First-principles data

orthorhombic W2MoSi6 in Immm
functional: PBE
lattice constant a: 3.226 Å
lattice constant b: 7.869 Å
lattice constant c: 9.679 Å

MgCd2ZnS4 in Cm
functional: PBEsol
lattice constant a: 14.83 Å
lattice constant b: 4.002 Å
lattice constant c: 6.949 Å
density: 4.034 g/cm³
mean distance to the nearest neighbour: 2.405 Å
β of the conventional cell: 117.9 °